First-principles data

formula & symmetry & case & method & remark & initial-state O 1s core-level binding-energy shift relative to the perfect crystal (single atom 1.6 Å from the defect center, lower value of the 2 inequivalent sites at that distance) [eV] & initial-state chemical shift of the oxygen 1s binding energy, referenced to the perfect lattice, for the atom with the higher value of 2 distinct kinds lying 1.6 Å from the centre of the defect [eV] & O 1s E$_B$(defective) − E$_B$(pristine) in the initial-state picture for an atom 2.0 Å from the defect centre [eV] & initial-state O 1s core-level binding-energy shift relative to the perfect crystal (single atom 2.4 Å from the defect center, lower value of the 2 inequivalent sites at that distance) [eV] & initial-state chemical shift of the oxygen 1s binding energy, referenced to the perfect lattice, for the atom with the higher value of 2 distinct kinds lying 2.4 Å from the centre of the defect [eV] & O 1s E$_B$(defective) − E$_B$(pristine) in the initial-state picture for an atom 2.7 Å from the defect centre [eV] \\
\hline
monoclinic HfO2 & P21/c & Si on Hf's site next to Ta on Hf's site, charge +1 & r²SCAN & such values missed their lab check & -0.21 & -0.02 & 0.73 & 0.45 & 0.82 & 0.30 \\